Computed values

* BaMgRh2H4 in P4/mmm: r²SCAN+rVV10 highest plasma frequency of any direction 6.31 eV, difference between the highest and the lowest plasma frequency 2.66 eV
* CuTe2 in P-3m1: r²SCAN+rVV10 highest plasma frequency of any direction 8.45 eV, mean plasma frequency within the layers 6.93 eV
* PdNb2 in Fmmm, No. 69: r²SCAN+rVV10 highest plasma frequency of any direction 7.37 eV, difference between the highest and the lowest plasma frequency 2.26 eV
* PtPdLi2 in Pnnm, No. 58: r²SCAN+rVV10 highest plasma frequency of any direction 8.04 eV, difference between the highest and the lowest plasma frequency 4.81 eV